First-principles data

compound & system & method & remark & result \\
\hline
gaseous Nb(NH2)3 & name: triamidoniobium & B2GP-PLYP-D3(BJ)//ωB97X-D3(BJ) & not checked against measurements & vertical IE 6.41 eV; adiabatic ionization energy 5.68 eV \\
gaseous SeH(OiPr) & name: hydrido(isopropoxo)selenium & ωB97M-V//ωB97X-D3(BJ) & not checked against measurements & vertical IE 9.02 eV; electron affinity (adiabatic) 0.60 eV \\
gaseous SbH3 & name: antimony trihydride & ωB97M-V//ωB97X-D3(BJ) & not checked against measurements & vertical IE 9.83 eV; adiabatic ionization energy 9.27 eV \\
gaseous Nb(NMe2)4 & name: tetrakis(dimethylamido)niobium & ωB97M-V//ωB97X-D3(BJ) & not checked against measurements & vertical IE 5.73 eV; adiabatic ionization energy 4.98 eV \\
gaseous CHFBrI & name: bromofluoroiodomethane & PBE0-D3(BJ)//ωB97X-D3(BJ) & - & vertical IE 9.69 eV \\
gaseous SnCl(NMe2) & name: chloro(dimethylamido)tin & r²SCAN-D4//ωB97X-D3(BJ) & not checked against measurements & vertical IE 8.29 eV; vertical EA 0.57 eV; electron affinity (adiabatic) 0.90 eV; vertical electron detachment energy of the anion 1.55 eV \\
gaseous MgI2 & name: magnesium diiodide & CCSD(T)//ωB97X-D3(BJ) & - & vertical IE 9.73 eV \\
gaseous Si(nPr)(OMe)2 & name: dimethoxo(propyl)silicon & r²SCAN-D4//ωB97X-D3(BJ) & not checked against measurements & vertical IE 7.08 eV; adiabatic ionization energy 5.88 eV; vertical EA 0.26 eV; electron affinity (adiabatic) 1.01 eV; vertical electron detachment energy of the anion 1.73 eV \\
gaseous NbCl4 & name: niobium tetrachloride & B2GP-PLYP-D3(BJ)//ωB97X-D3(BJ) & not checked against measurements & vertical IE 7.80 eV; adiabatic ionization energy 7.62 eV; vertical EA 2.06 eV; electron affinity (adiabatic) 2.50 eV; vertical electron detachment energy of the anion 2.85 eV \\
gaseous HfCl3(acac) & name: (acetylacetonato)trichlorohafnium & ωB97M-V//ωB97X-D3(BJ) & not checked against measurements & vertical IE 9.76 eV; adiabatic ionization energy 9.18 eV; vertical EA 1.09 eV; electron affinity (adiabatic) 1.66 eV; vertical electron detachment energy of the anion 2.12 eV \\
gaseous NbO(OMe) & name: methoxooxoniobium & ωB97M-V//ωB97X-D3(BJ) & not checked against measurements & vertical IE 7.19 eV; adiabatic ionization energy 6.97 eV \\
gaseous CClBr3 & name: tribromochloromethane & r²SCAN-D4//ωB97X-D3(BJ) & this method's mean absolute error is over its lab check's limit & vertical IE 9.85 eV \\
gaseous Ge(CH2SiMe3)Cl3 & name: trichloro(trimethylsilylmethyl)germane & B2GP-PLYP-D3(BJ)//ωB97X-D3(BJ) & not checked against measurements & vertical IE 10.46 eV; adiabatic ionization energy 9.52 eV; electron affinity (adiabatic) 1.22 eV; vertical electron detachment energy of the anion 3.12 eV \\
gaseous RhCl(OH) & name: chloro(hydroxo)rhodium & CCSD(T)//ωB97X-D3(BJ) & not checked against measurements & vertical IE 9.88 eV; adiabatic ionization energy 9.66 eV; vertical EA 2.60 eV; electron affinity (adiabatic) 2.71 eV; vertical electron detachment energy of the anion 2.91 eV \\
gaseous Zr(vinyl)Cl3 & name: trichloro(vinyl)zirconium & r²SCAN-D4//ωB97X-D3(BJ) & not checked against measurements & vertical IE 10.05 eV; adiabatic ionization energy 9.17 eV; vertical EA 0.73 eV; electron affinity (adiabatic) 1.33 eV; vertical electron detachment energy of the anion 1.70 eV \\
gaseous SiMe4 & name: tetramethylsilane & CCSD(T)//ωB97X-D3(BJ) & not checked against measurements & vertical IE 10.64 eV; adiabatic ionization energy 9.43 eV \\
gaseous Ti(OMe)3 & name: trimethoxotitanium & ωB97M-V//ωB97X-D3(BJ) & not checked against measurements & vertical IE 7.06 eV; adiabatic ionization energy 6.77 eV \\
gaseous Ba(OH) & name: hydroxobarium & CCSD(T)//ωB97X-D3(BJ) & not checked against measurements & vertical IE 4.54 eV; adiabatic ionization energy 4.53 eV; vertical EA 0.69 eV; electron affinity (adiabatic) 0.74 eV; vertical electron detachment energy of the anion 0.73 eV \\
gaseous InCl(NH2) & name: amidochloroindium & r²SCAN-D4//ωB97X-D3(BJ) & not checked against measurements & vertical IE 8.51 eV; adiabatic ionization energy 7.55 eV; vertical EA 1.91 eV; electron affinity (adiabatic) 2.45 eV; vertical electron detachment energy of the anion 2.79 eV \\
gaseous As(SiH3) & name: (silyl)arsenic & ωB97M-V//ωB97X-D3(BJ) & not checked against measurements & vertical IE 9.06 eV; adiabatic ionisation energy to the rearranged cation 8.22 eV; vertical EA 1.43 eV; electron affinity (adiabatic) 1.57 eV; vertical electron detachment energy of the anion 1.67 eV \\
gaseous AsH2(vinyl) & name: vinylarsine & CCSD(T)//ωB97X-D3(BJ) & not checked against measurements & vertical IE 9.76 eV; adiabatic ionization energy 8.86 eV \\
gaseous Ge(NMe2)3 & name: tris(dimethylamido)germanium & PBE0-D3(BJ)//ωB97X-D3(BJ) & not checked against measurements & vertical IE 6.28 eV; adiabatic ionization energy 5.65 eV; vertical EA 0.72 eV; electron affinity (adiabatic) 1.69 eV; vertical electron detachment energy of the anion 2.28 eV \\
gaseous Co(tBu-dad) & name: (1,4-di-tert-butyl-1,4-diazabutadiene)cobalt & r²SCAN-D4//ωB97X-D3(BJ) & not checked against measurements; a ground state's spin is unsure & vertical IE 5.47 eV; adiabatic ionization energy 5.39 eV; electron affinity (adiabatic) 0.99 eV; vertical electron detachment energy of the anion 1.03 eV \\
gaseous Si(OSiH3) & name: (siloxo)silicon & B2GP-PLYP-D3(BJ)//ωB97X-D3(BJ) & not checked against measurements & vertical IE 6.65 eV; adiabatic ionization energy 6.18 eV; vertical EA 0.47 eV; electron affinity (adiabatic) 0.68 eV; vertical electron detachment energy of the anion 0.91 eV \\